PET-OMat-S (machine-learned potential) run on Zr₄AsN₂S (space group P6̄m2, no. 187), (112̄0) slab, 6.8-Å-thick slab finished: surface energy = 1.6 J/m2
GGA-PBEsol run on Y₂Co₂Zn (space group Immm, no. 71), (100) slab, 6.1-Å-thick slab finished: surface energy = 1.6 J/m2